Q: What does HSE06 give for H interstitial defect in amorphous InGaZnO4 (mean over 12 sites with 1 Ga + 1 Zn around the site) (remark: a learned potential made the glass; not checked against measurements; in r2SCAN it would probably ionise first at some sites)?
A: The lowest elementary-step migration energy of metal-bound H to another metal, charge -1 is 0.80 eV.